crystal  system  theory  remark  initial-state O 1s binding-energy shift (relative to its element's mean in the defect-free film) [eV]  initial-state O 1s binding-energy shift (relative to the same atom without the defect) [eV]
a-InGaZnO4 at a low density of 5.53 g/cm³  O atom (bonded to 2 Ga and 1 Zn; 3.60 Å from the defect) at an O vacancy (charge 0; the missing O was bonded to 1 Ga and 2 Zn; nearest metals Zn at 1.7 Å, Ga at 1.9 Å, Zn at 2.5 Å, Zn at 3.3 Å and Ga at 3.8 Å)  r2SCAN meta-GGA  not checked against measurements; a learned potential made the glass; it may ionize in a larger cell; with the core hole its sign may differ  -0.63  -0.37